Computed values

electron-impact fragmentation of MoO(NH₂)₂ gas into the positive ion MoO(NH₂)⁺ and the negative ion NH₂⁻
functional: PBE0-D3(BJ)//ωB97X-D3(BJ)
remark: not checked against measurements; a ground state's spin is unsure
thermochemical threshold energy at 0 K: 10.53 eV

appearance of Br⁺ from gaseous NF₂Br under electron impact (co-products: NF₂ + 2 e⁻)
functional: B2GP-PLYP-D3(BJ)//ωB97X-D3(BJ)
remark: not checked against measurements
thermochemical threshold energy at 0 K: 12.55 eV

the gas-phase dissociative ionization e⁻ + ReO2(OMe) → ReO(OMe) + O⁺ + 2 e⁻
functional: CCSD(T)//ωB97X-D3(BJ)
remark: not checked against measurements; a large triples correction
thermochemical threshold energy at 0 K: 20.50 eV

gas-phase ion-pair formation e⁻ + [GaH3]2 → GaH3⁺ (as loosely held pieces) + GaH3⁻ + e⁻
functional: r2SCAN-D4//ωB97X-D3(BJ)
remark: not checked against measurements
thermochemical threshold energy at 0 K: 10.88 eV

appearance of Cl⁺ from gaseous SF₄Cl under electron impact (co-products: SF₄ + 2 e⁻)
functional: B2GP-PLYP-D3(BJ)//ωB97X-D3(BJ)
remark: not checked against measurements
thermochemical threshold energy at 0 K: 13.03 eV

RuF₂(NH₂)⁻ formation by electron attachment to gas-phase RuF₃(NH₂) with loss of a neutral fluorine atom
functional: CCSD(T)//ωB97X-D3(BJ)
remark: not checked against measurements; a ground state's spin is unsure
thermochemical threshold energy at 0 K: 1.46 eV

the gas-phase dissociative ionization e⁻ + RhO2 → RhO⁺ + O + 2 e⁻
functional: CCSD(T)//ωB97X-D3(BJ)
remark: not checked against measurements; a large triples correction
thermochemical threshold energy at 0 K: 13.33 eV

gas-phase ion-pair formation e⁻ + HfCl4(SMe2) → HfCl4⁻ + Me2S⁺ + e⁻
functional: ωB97M-V//ωB97X-D3(BJ)
remark: not checked against measurements
thermochemical threshold energy at 0 K: 8.17 eV